Simulation summary

Formula	Space group	Theory	Remark	V5S8–Ta5S8 mixing energy (C2/m endmembers as reference) [meV/atom]
TaV4S8	C2/m	r2SCAN meta-GGA	doubtful: the cell and its end members may not have kept one structure	28.15